Simulation summary

With r2SCAN+rVV10, we obtain for BiCuBr [R-3m] a maximum eigenvalue of the hole effective-mass tensor of 48.89 m_0, a splitting between the top two valence bands at the VBM of 0.00 eV, a minimum energy separation to the next conduction band for states near the CBM of 1.97 eV, a minimum energy spacing between the highest and second-highest valence bands near the band edge of 0.00 eV and a heavier-carrier mean m* of 0.42 m_0.
Calculations on Ba4Bi2O [I4mm] with r2SCAN+rVV10 yield a maximum eigenvalue of the hole effective-mass tensor of 2.98 m_0, a splitting between the top two valence bands at the VBM of 0.00 eV, a minimum energy separation to the next conduction band for states near the CBM of 0.28 eV, a minimum energy spacing between the highest and second-highest valence bands near the band edge of 0.00 eV and a heavier-carrier mean m* of 0.32 m_0.
With r²SCAN, we obtain for Si₃P₂ [C2/m] a maximum eigenvalue of the hole effective-mass tensor of 2.11 m_0, a splitting between the top two valence bands at the VBM of 0.66 eV, a minimum energy separation to the next conduction band for states near the CBM of 0.72 eV, a minimum energy spacing between the highest and second-highest valence bands near the band edge of 0.57 eV, a splitting between the spin-up and spin-down conduction band minima of 0.00 eV and an energy separation between the VBM and the opposite-spin valence band edge of 0.00 eV.
Calculations on PbSb2O6-type CaSb2O6 [P-31m] with r²SCAN yield a maximum eigenvalue of the hole effective-mass tensor of 8.62 m_0, a splitting between the top two valence bands at the VBM of 0.50 eV, a minimum energy separation to the next conduction band for states near the CBM of 2.92 eV, a minimum energy spacing between the highest and second-highest valence bands near the band edge of 0.13 eV, a splitting between the spin-up and spin-down conduction band minima of 0.00 eV and an energy separation between the VBM and the opposite-spin valence band edge of 0.00 eV.
Calculations on LiTlO [R-3m] with r²SCAN yield a maximum eigenvalue of the hole effective-mass tensor of 1.59 m_0, a splitting between the top two valence bands at the VBM of 1.03 eV, a minimum energy separation to the next conduction band for states near the CBM of 0.68 eV, a minimum energy spacing between the highest and second-highest valence bands near the band edge of 0.54 eV and a ⟨mh*⟩ parallel to the layers (r²SCAN) of 1.59 m_0.
With r²SCAN, we obtain for Li2LaSiN3 [C2/m] a maximum eigenvalue of the hole effective-mass tensor of 2.79 m_0, a splitting between the top two valence bands at the VBM of 0.68 eV, a minimum energy separation to the next conduction band for states near the CBM of 0.42 eV, a minimum energy spacing between the highest and second-highest valence bands near the band edge of 0.59 eV, a splitting between the spin-up and spin-down conduction band minima of 0.00 eV and an energy separation between the VBM and the opposite-spin valence band edge of 0.00 eV.
With r²SCAN, we obtain for Sr₃(BO₃)₂ [R-3c] a maximum eigenvalue of the hole effective-mass tensor of 14.44 m_0, a splitting between the top two valence bands at the VBM of 0.16 eV, a minimum energy separation to the next conduction band for states near the CBM of 1.06 eV, a minimum energy spacing between the highest and second-highest valence bands near the band edge of 0.00 eV, a splitting between the spin-up and spin-down conduction band minima of 0.00 eV and an energy separation between the VBM and the opposite-spin valence band edge of 0.00 eV.
Calculations on LiBeSb [F-43m] with r²SCAN yield a maximum eigenvalue of the hole effective-mass tensor of 0.24 m_0, a splitting between the top two valence bands at the VBM of 0.00 eV, a minimum energy separation to the next conduction band for states near the CBM of 0.21 eV and a minimum energy spacing between the highest and second-highest valence bands near the band edge of 0.00 eV.
With r2SCAN+rVV10, we obtain for half-Heusler YPdBi [F-43m] a maximum eigenvalue of the hole effective-mass tensor of 0.20 m_0, a splitting between the top two valence bands at the VBM of 0.00 eV, a minimum energy separation to the next conduction band for states near the CBM of 1.03 eV, a minimum energy spacing between the highest and second-highest valence bands near the band edge of 0.00 eV, a heavier-carrier mean m* of 0.50 m_0 and a contrast between electron and hole directions of 1.0.
Calculations on GeBr₂ [Pbcn] with r²SCAN yield a maximum eigenvalue of the hole effective-mass tensor of 0.92 m_0, a valence-band DOS effective mass of 0.55 m_0, a splitting between the top two valence bands at the VBM of 0.66 eV and a minimum energy spacing between the highest and second-highest valence bands near the band edge of 0.56 eV.
Calculations on AgTaO3 [R-3c] with r2SCAN+rVV10 yield a maximum eigenvalue of the hole effective-mass tensor of 3.574 m_0, a splitting between the top two valence bands at the VBM of 0.18 eV and an electron Fermi surface complexity factor of 6.6.
With r2SCAN+rVV10, we obtain for TlCu₂I₃ [Cmcm] a maximum eigenvalue of the hole effective-mass tensor of 1.48 m_0, a splitting between the top two valence bands at the VBM of 0.35 eV, a minimum energy separation to the next conduction band for states near the CBM of 0.54 eV and a minimum energy spacing between the highest and second-highest valence bands near the band edge of 0.26 eV.
With r²SCAN, we obtain for Na₃SbS₃ [P2₁3] a maximum eigenvalue of the hole effective-mass tensor of 6.45 m_0, a splitting between the top two valence bands at the VBM of 0.04 eV, a minimum energy separation to the next conduction band for states near the CBM of 0.00 eV, a minimum energy spacing between the highest and second-highest valence bands near the band edge of 0.00 eV, a splitting between the spin-up and spin-down conduction band minima of 0.00 eV and an energy separation between the VBM and the opposite-spin valence band edge of 0.00 eV.
Calculations on CdIn2Se4 [I-42m] with r2SCAN+rVV10 yield a maximum eigenvalue of the hole effective-mass tensor of 0.83 m_0, a splitting between the top two valence bands at the VBM of 0.00 eV, a minimum energy separation to the next conduction band for states near the CBM of 1.73 eV, a minimum energy spacing between the highest and second-highest valence bands near the band edge of 0.00 eV, a splitting between the spin-up and spin-down conduction band minima of 0.00 eV and an energy separation between the VBM and the opposite-spin valence band edge of 0.00 eV.
Calculations on TaNbO₄Br₂ [Pm] with a calculation of effective masses (r2SCAN on HSE06+D3's structure, without spin-orbit coupling) yield a maximum eigenvalue of the hole effective-mass tensor of 11.6 m_0, a splitting between the top two valence bands at the VBM of 0.43 eV, a minimum energy separation to the next conduction band for states near the CBM of 0.47 eV and a minimum energy spacing between the highest and second-highest valence bands near the band edge of 0.10 eV.
With r2SCAN+rVV10, we obtain for GeIrSe [P2₁/c] a maximum eigenvalue of the hole effective-mass tensor of 0.93 m_0, a splitting between the top two valence bands at the VBM of 0.64 eV, a minimum energy separation to the next conduction band for states near the CBM of 0.67 eV, a minimum energy spacing between the highest and second-highest valence bands near the band edge of 0.00 eV, a splitting between the spin-up and spin-down conduction band minima of 0.00 eV and an energy separation between the VBM and the opposite-spin valence band edge of 0.00 eV.